Computed values

Formula & Symmetry & Theory & Bulk modulus [GPa] \\
\hline
Al$_2$MgY$_3$ & P$\bar{3}$m1 & r2SCAN & 59 \\
Ga$_2$CuAgO$_4$ & P$\bar{6}$m2 & r²SCAN+rVV10 & 172 \\
TbRh3Sn2 & P-3m1 & r2SCAN & 123 \\
Cu$_2$SiSeS$_2$ & Imm2 & r²SCAN+rVV10 & 86 \\